Within HSE06 on r2SCAN geometries, an In atom (neighbours O at 2.05, 2.15 and 2.18 Å; nearest metal Zn at 2.98 Å; 2.11 Å from the defect) with the most spin in its sphere at an O vacancy holding one H (charge 0; as H on metal; the missing O was bonded to 2 In and 1 Zn; nearest metals In at 2.1 Å, Zn at 2.5 Å, In at 2.5 Å, Zn at 2.6 Å and Zn at 3.7 Å) in amorphous InGaZnO4 with a low mass density of 4.75 g cm⁻³ (remark: a learned potential made the glass; this form is never the stable one in HSE06) is found to have a l = 0 component of the spin population in the atom's PAW augmentation sphere of 0.266 electrons, an atomic p spin population (PAW sphere) of 0.095 electrons and a d-orbital spin population in the atom's PAW sphere of -0.001 electrons.